Tl2CrMnCl6 (P4/mmm) was studied in PBE, where its density of states N(E) averaged over approximately EF ± 0.4 eV equals 0.121 states/eV per atom and its maximum site-projected spin moment equals 4.341 μ_B. Within PBE, LaLi5Si4 (P4/m) (remark: doubtful) is found to have a density of states N(E) averaged over approximately EF ± 0.4 eV of 0.365 states/eV per atom. Within PBE, Co2NiAl (I4/mmm) is found to have a density of states N(E) averaged over approximately EF ± 0.4 eV of 1.131 states/eV per atom, a spin polarisation in the vicinity of the Fermi level of -66.06 % and a maximum site-projected spin moment of 1.390 μ_B. Within PBEsol, a neutral niobium-on-molybdenum antisite defect (site 1 of 3) in Mo3NbCN3 (P3m1) (periodic cell with 32 atoms) (remark: doubtful: the average over energy may be far from the value at the Fermi level itself, and can even change the other way) is found to have a density of states N(E) averaged over approximately EF ± 0.4 eV of 0.345 states/eV per atom.